DFT (PBEsol) run on ordered Hf0.5Ti0.5N (space group P4/mmm), arsenic-for-nitrogen substitution (next to 4 Hf and 2 Ti), 5% As finished: density of states within about 0.4 eV of the Fermi level = 0.414 states/eV per atom
DFT (PBEsol) run on cubic SrHfO3 (space group Pm-3m) finished: volume = 14 Å³/atom